Simulation summary

Within r²SCAN-D4/SMD//B3LYP-D4, the aqueous cleavage of the Ge-Ge bond of GeH3-GeH3 (a cluster model of germanium) by water (helped by H3PO4) (3 further explicit waters, etchant at 1 mol/L, direct path with no adduct) (remark: this method missed its lab check; ωB97M-V's barriers for Ge and SiGe are far above those from measured etch rates) is found to have a Δ‡G at 25 °C (greatest increase from the reactants or any preceding local minimum) of 169.2 kJ/mol and a common logarithm of the transition-state theory (TST) rate per bond per second in 1 molar etchant at 25 °C of -16.8.
Within LC-ωPBE-D3(BJ)/SMD//B3LYP-D4, the aqueous cleavage of the Si-O bond of Si(OSiH3)(OH)2-OSiH3 (a cluster model of SiO2) by water (6 further explicit waters, in pure water, associative path) (remark: this method missed its lab check) is found to have a Δ‡G at 25 °C (greatest increase from the reactants or any preceding local minimum) of 74.3 kJ/mol and a decadic logarithm of the Eyring–Polanyi rate per bond in s⁻¹ at 25 °C in neat water of -0.2.